First-principles data

Within r2SCAN meta-GGA, Rh3 Si5 Y2 [C2/c] is found to have a states at the Fermi level per eV per atom of its element (Y 4d) of 0.45, a states at the Fermi level per eV per atom of its element (Rh 4d) of 0.48 and a states at the Fermi level per eV per atom of its element (Si 3p) of 0.22.